Simulation summary

wurtzite Al0.67Sc0.33N(0001) thin-film capacitor with its top and bottom Pt(111) electrodes shorted together, thickness 8 cation planes, zigzag-ordered alloy, fcc Pt electrode strained to the film, abrupt single-domain model, top-interface electrode layer adjacent to the film made entirely of Mo, polarization oriented away from the top interface; PBEsol on r2SCAN+rVV10 geometries (remark: not checked against measurements; an electrode reconstructed); shift of the electron Schottky barrier at the upper interface relative to the unmodified interface: -0.97 eV